Simulation summary

crystal	symmetry	functional	remark	total magnetic moment per atom [μB per atom]
indium molybdenum oxide (InMo2O6)	C2/m	DFT-r2SCAN	the magnetic order is undecided	0.00